Calculated properties

| Compound | System | Functional | Remark | O 1s binding energy relative to the average for oxygen in the defect-free film [eV] |
|---|---|---|---|---|
| glassy InGaZnO<sub>4</sub> | O atom (neighbours Ga at 1.91 Å (which has 4 O), In at 2.21 Å (4 O), In at 2.33 Å (6 O), In at 2.42 Å (6 O); 1.95 Å from the defect) at an O vacancy (charge +2; the missing O was bonded to 3 In and 1 Zn; nearest metals In at 2.2 Å, Zn at 2.3 Å, In at 2.4 Å, In at 2.6 Å and Ga at 3.1 Å) | LAK ΔSCF on r2SCAN geometries | not checked against measurements; a learned potential made the glass; without the cell's charged background, about 0.2 eV higher per unit of positive charge | 0.77 |